With HSE06, we obtain for a two-dimensional crystal of ScGeBiTe4 an a of 4.251 Å, a nearest-neighbor distance averaged over all atoms of 2.952 Å, a thickness d from the bottommost to the topmost atom of 10.63 Å, a shortest bond length from Sc to its first coordination sphere of 2.850 Å and a maximum first-shell bond length around scandium of 3.097 Å. Calculations on CH5NS2 (Pc, no. 7) (at p = 4 GPa) with HSE06+D3 yield an a of 3.776 Å, a lattice constant b of 5.186 Å, a lattice constant c of 9.965 Å, a density of 1.620 g/cm^3, a nearest-neighbor distance averaged over all atoms of 1.184 Å and an average distance from the S site to the atoms in its nearest-neighbour shell of 1.659 Å. With PBEsol, we obtain for CsMg3CdP3 (Pmm2, no. 25) an a of 4.336 Å, a lattice constant b of 4.370 Å, a lattice constant c of 10.41 Å, a density of 3.461 g/cm^3 and a nearest-neighbor distance averaged over all atoms of 2.717 Å. Calculations on Mn6S4SeTe (Cm) with HSE06 (remark: not the ground state) yield an a of 21.47 Å, a lattice constant b of 4.135 Å, a lattice constant c of 7.152 Å, a density of 3.683 g/cm^3, a nearest-neighbor distance averaged over all atoms of 2.490 Å and an angle between the a and c axes of the conventional cell of 109.3 deg.